Task: estimate the r2SCAN meta-GGA result for a dilute Ag impurity in orthorhombic Pt$_3$Si (remark: it replaces Si).
Answer: ΔH$_{soln}$ (at solute saturation) 0.58 eV and volume change of the host lattice 4.6 Å³ per solute atom

Task: estimate the r2SCAN meta-GGA result for a dilute Ga impurity in β1-Cu$_3$Al (remark: it replaces Al).
Answer: ΔH$_{soln}$ (at solute saturation) 0.03 eV and volume change of the host lattice 0.4 Å³ per solute atom

Task: estimate the r2SCAN meta-GGA result for a dilute Sn impurity in WCo$_7$ (P$\bar{6}$m2, #187) (remark: it replaces W).
Answer: ΔH$_{soln}$ (at solute saturation) 0.11 eV and volume change of the host lattice 5.9 Å³ per solute atom

Q: What does r2SCAN meta-GGA give for a dilute Fe impurity in MnCu$_3$ (Pm$\bar{3}$m, #221) (remark: it replaces Cu)?
A: The ΔH$_{soln}$ (at solute saturation) is 0.37 eV, the volume change of the host lattice is -0.4 Å³ per solute atom and the solute magnetic moment is 2.8 Bohr magnetons.

Q: What does r2SCAN meta-GGA give for a dilute Bi impurity in fct CoPt (remark: it replaces Co)?
A: The ΔH$_{soln}$ (at solute saturation) is 1.66 eV and the volume change of the host lattice is 14.7 Å³ per solute atom.

Task: estimate the r2SCAN meta-GGA result for a dilute Rh solute in Nb5N6 (P63/mcm) (remark: it replaces Nb).
Answer: ΔH$_{soln}$ (at solute saturation) 1.79 eV, volume change of the host lattice 1.1 Å³ per solute atom and solute magnetic moment 1.1 Bohr magnetons

Q: What does r2SCAN meta-GGA give for dilute $\mathrm{B_{Ge}}$ in LiTbGe (P$\bar{6}$2m, #189)?
A: The ΔH$_{soln}$ (at solute saturation) is 1.40 eV and the volume change of the host lattice is -13.2 Å³ per solute atom.

Q: What does r2SCAN meta-GGA give for dilute $\mathrm{O_{B}}$ in Mg$_2$NiRh$_5$B$_2$ (P4/mbm, #127)?
A: The ΔH$_{soln}$ (at solute saturation) is 4.75 eV and the volume change of the host lattice is 3.0 Å³ per solute atom.

Task: estimate the r2SCAN meta-GGA result for a dilute Ru solute in epsilon-Ag3Sn (Pmmn) (remark: it replaces Ag).
Answer: ΔH$_{soln}$ (at solute saturation) 1.42 eV and volume change of the host lattice -5.2 Å³ per solute atom

Q: What does r2SCAN meta-GGA give for a dilute Mn impurity in CoFe$_2$Se$_4$ (C2/m, #12) (remark: it replaces Fe)?
A: The ΔH$_{soln}$ (at solute saturation) is 0.10 eV, the volume change of the host lattice is 2.9 Å³ per solute atom and the solute magnetic moment is 3.6 Bohr magnetons.

Task: estimate the r²SCAN+rVV10 result for a dilute Si impurity in Eu$_3$InO (Pm$\bar{3}$m, #221) (remark: it replaces In).
Answer: ΔH$_{soln}$ (at solute saturation) 0.14 eV, volume change of the host lattice -10.4 Å³ per solute atom and solute magnetic moment -0.2 Bohr magnetons

Task: estimate the r2SCAN meta-GGA result for a dilute Ga impurity in CrGe (P2$_1$3, #198) (remark: it replaces Ge).
Answer: ΔH$_{soln}$ (at solute saturation) 0.22 eV and volume change of the host lattice 0.9 Å³ per solute atom

Task: estimate the r2SCAN meta-GGA result for a dilute Cu impurity in Ta$_3$B$_2$ (P4/mbm, #127) (remark: it replaces B).
Answer: ΔH$_{soln}$ (at solute saturation) 1.03 eV and volume change of the host lattice 7.6 Å³ per solute atom

Q: What does r2SCAN meta-GGA give for a dilute Si impurity in C14 Laves phase TaFe$_2$ (remark: it replaces Fe)?
A: The ΔH$_{soln}$ (at solute saturation) is 0.12 eV and the volume change of the host lattice is -2.3 Å³ per solute atom.

Q: What does r2SCAN meta-GGA give for a dilute S impurity in Ir$_2$Si (Pnma, #62) (remark: it replaces Si)?
A: The ΔH$_{soln}$ (at solute saturation) is 2.41 eV and the volume change of the host lattice is 2.0 Å³ per solute atom.

Task: estimate the r2SCAN meta-GGA result for a dilute Co impurity in orthorhombic NiGe (Pnma, #62) (remark: it replaces Ni).
Answer: ΔH$_{soln}$ (at solute saturation) -0.05 eV and volume change of the host lattice -1.4 Å³ per solute atom

Q: What does r2SCAN meta-GGA give for a dilute B solute on Si's site in C40 VSi2 (P6422)?
A: The ΔH$_{soln}$ (at solute saturation) is 1.79 eV and the volume change of the host lattice is -6.0 Å³ per solute atom.

Task: estimate the r2SCAN meta-GGA result for a dilute Co impurity in Al$_3$TiN$_4$ (Pm$\bar{3}$m, #221) (remark: it replaces Al).
Answer: ΔH$_{soln}$ (at solute saturation) -1.24 eV, volume change of the host lattice 1.7 Å³ per solute atom and solute magnetic moment 1.9 Bohr magnetons

Q: What does r2SCAN meta-GGA give for a dilute Ba impurity in Ti$_7$SiN$_8$ (Fm$\bar{3}$m, #225) (remark: it replaces Ti)?
A: The ΔH$_{soln}$ (at solute saturation) is 4.68 eV and the volume change of the host lattice is 16.8 Å³ per solute atom.

Q: What does r2SCAN meta-GGA give for a dilute Si impurity in TiS (P$\bar{6}$m2, #187) (remark: it replaces S)?
A: The ΔH$_{soln}$ (at solute saturation) is 1.56 eV and the volume change of the host lattice is 4.4 Å³ per solute atom.

Q: What does r2SCAN meta-GGA give for a dilute W impurity in V$_2$AlC MAX phase (remark: it replaces V)?
A: The ΔH$_{soln}$ (at solute saturation) is 0.21 eV and the volume change of the host lattice is 2.2 Å³ per solute atom.

Q: What does r2SCAN meta-GGA give for a dilute Si impurity in layered perovskite Sr$_2$RuO$_4$ (I4/mmm, #139) (remark: it replaces Ru)?
A: The ΔH$_{soln}$ (at solute saturation) is 1.81 eV and the volume change of the host lattice is -10.6 Å³ per solute atom.

Task: estimate the r2SCAN meta-GGA result for a dilute In solute in Mg2Pt (I4/mcm) (remark: it replaces Mg).
Answer: ΔH$_{soln}$ (at solute saturation) 0.19 eV and volume change of the host lattice 0.4 Å³ per solute atom

Q: What does r2SCAN meta-GGA give for a dilute Ir solute in NbPd2 (Immm) (remark: it replaces Pd)?
A: The ΔH$_{soln}$ (at solute saturation) is 0.26 eV and the volume change of the host lattice is -0.2 Å³ per solute atom.

Task: estimate the r2SCAN meta-GGA result for dilute $\mathrm{O_{B}}$ in CuAl2-type Cr$_2$B.
Answer: ΔH$_{soln}$ (at solute saturation) 4.36 eV and volume change of the host lattice 0.1 Å³ per solute atom

Task: estimate the r2SCAN meta-GGA result for dilute $\mathrm{Sr_{Mo}}$ in MoN (P6$_3$/mmc, #194).
Answer: ΔH$_{soln}$ (at solute saturation) 3.10 eV and volume change of the host lattice 10.5 Å³ per solute atom

Q: What does r2SCAN meta-GGA give for a dilute Co impurity in MnP-type NiSi (remark: it replaces Ni)?
A: The ΔH$_{soln}$ (at solute saturation) is 0.02 eV and the volume change of the host lattice is -1.1 Å³ per solute atom.

Q: What does r2SCAN meta-GGA give for a dilute Sb solute in La3Ir3O11 (Pn-3) (remark: it replaces Ir)?
A: The ΔH$_{soln}$ (at solute saturation) is 0.39 eV and the volume change of the host lattice is 3.0 Å³ per solute atom.

Q: What does r2SCAN meta-GGA give for a dilute Se impurity in B20 MnGe (remark: it replaces Ge)?
A: The ΔH$_{soln}$ (at solute saturation) is 1.68 eV and the volume change of the host lattice is 9.2 Å³ per solute atom.

Task: estimate the r2SCAN meta-GGA result for a dilute Bi impurity in Ru$_7$IrO$_{16}$ (Immm, #71) (remark: it replaces Ir).
Answer: ΔH$_{soln}$ (at solute saturation) 1.32 eV and volume change of the host lattice 11.5 Å³ per solute atom

Q: What does r2SCAN meta-GGA give for a dilute Ga solute in Mo2N (I41/amd) (remark: it replaces Mo)?
A: The ΔH$_{soln}$ (at solute saturation) is 1.50 eV and the volume change of the host lattice is 0.0 Å³ per solute atom.

Q: What does r2SCAN meta-GGA give for a dilute Rh impurity in ThSi2-type YSi$_2$ (I4$_1$/amd, #141) (remark: it replaces Si)?
A: The ΔH$_{soln}$ (at solute saturation) is -0.92 eV, the volume change of the host lattice is -3.9 Å³ per solute atom and the binding energy E$_b$ of the most strongly bound adjacent solute–vacancy pair is -0.34 eV.